Simulation summary

Ni₃Mg₂Si (#194) by r²SCAN → modulus of the nickel nuclear quadrupole coupling e²Qq/h 10.8 MHz, highest Ni NQR frequency 6.10 MHz, electric field gradient Vzz at Si -3.54 ×10²¹ V/m², EFG asymmetry parameter η at the Si site 0.00
NiBaSi₂ (#166) by r²SCAN → modulus of the nickel nuclear quadrupole coupling e²Qq/h 4.29 MHz, highest Ni NQR frequency 2.15 MHz, electric field gradient Vzz at Si 0.05 ×10²¹ V/m², EFG asymmetry parameter η at the Si site 0.00